DFT results

compound	space group	method	result
Bi₂Te₂O₇	C2/m, No. 12	DFT-HSE06	theoretical least direct gap 4.15 eV; theoretical band gap with spin-orbit coupling 3.43 eV; density 6.73 g/cm³; energy above competing phases 34 meV/atom
Al₂SiS	I4̄2d, No. 122	DFT-HSE06	theoretical least direct gap 2.14 eV; density 2.19 g/cm³; energy above competing phases 72 meV/atom
NaGeAs	P6₃mc, No. 186	DFT-r2SCAN	theoretical least direct gap 0.96 eV; theoretical band gap with spin-orbit coupling 0.51 eV
Cu₃PSe₂S₂	Pmn2₁, No. 31	DFT-HSE06	theoretical least direct gap 1.60 eV; theoretical band gap with spin-orbit coupling 1.58 eV
BaSiO3	P212121	DFT-r2SCAN	theoretical least direct gap 5.48 eV
Ba2GeSe4	Pnma	DFT-HSE06	theoretical least direct gap 2.23 eV
Ga₄GeSb₂Te	I4̄2m, No. 121	DFT-HSE06	theoretical least direct gap 0.90 eV; theoretical band gap with spin-orbit coupling 0.68 eV
ZrCuKTe₃	Cmcm, No. 63	DFT-HSE06	theoretical least direct gap 0.18 eV; theoretical band gap with spin-orbit coupling 0.00 eV